Simulation summary

## amorphous indium gallium oxide with an atomic In:Ga ratio of 3:1, Ga atom (bonded to 5 O at 1.86 to 2.03 Å), quenched sample no. 7, free of defects
r²SCAN with semicore states results
remark: such values missed their lab check; a learned potential made the glass
quadrupole coupling C_Q of ⁷¹Ga: 26.1 MHz

## amorphous indium gallium oxide with an atomic In:Ga ratio of 1:5, Ga atom (bonded to 4 O at 1.80 to 1.93 Å), quenched sample no. 8, free of defects
r²SCAN with semicore states results
remark: such values missed their lab check; a learned potential made the glass
quadrupole coupling C_Q of ⁷¹Ga: -29.0 MHz

## amorphous In-Ga-Zn oxide (In:Ga:Zn = 2:3:1), Ga atom (bonded to 4 O at 1.81 to 1.90 Å), defect-free, quenched sample 7
r²SCAN with semicore states results
remark: such values missed their lab check; a learned potential made the glass
quadrupole coupling C_Q of ⁷¹Ga: -22.8 MHz

## amorphous indium gallium oxide with an atomic In:Ga ratio of 1:2, Ga atom (bonded to 4 O at 1.78 to 1.97 Å), quenched sample no. 8, free of defects
LAK on r²SCAN geometries results
remark: such values missed their lab check; a learned potential made the glass
quadrupole coupling C_Q of ⁷¹Ga: -29.2 MHz

## amorphous phase of In-Ga-Zn-O with 1:4:1 cation stoichiometry, Ga atom (bonded to 4 O at 1.85 to 1.87 Å), quenched sample no. 5, free of defects
LAK on r²SCAN geometries results
remark: such values missed their lab check; a learned potential made the glass
quadrupole coupling C_Q of ⁷¹Ga: 21.5 MHz

## amorphous In-Ga-Zn oxide (In:Ga:Zn = 1:1:2), Ga atom (bonded to 4 O at 1.82 to 1.86 Å) (the highest in coupling of 3 such), defect-free, quenched sample 7
r²SCAN with semicore states results
remark: such values missed their lab check; a learned potential made the glass
quadrupole coupling C_Q of ⁷¹Ga: 22.3 MHz

## amorphous gallium zinc oxide with an atomic Ga:Zn ratio of 5:1, Ga atom (bonded to 4 O; 2.40 Å from the defect) at interstitial H (charge -1; as a hydroxyl; nearest metals Ga at 2.3 Å, Ga at 2.4 Å, Ga at 2.6 Å, Ga at 2.7 Å and Zn at 3.1 Å)
HSE06 on r²SCAN geometries results
remark: such values missed their lab check; a learned potential made the glass; metals trap two of the electrons
quadrupole coupling C_Q of ⁷¹Ga: -36.1 MHz

## amorphous gallium zinc oxide with an atomic Ga:Zn ratio of 2:1, Ga atom (bonded to 4 O at 1.81 to 1.85 Å), quenched sample no. 5, free of defects
LAK on r²SCAN geometries results
remark: such values missed their lab check; a learned potential made the glass
quadrupole coupling C_Q of ⁷¹Ga: 6.2 MHz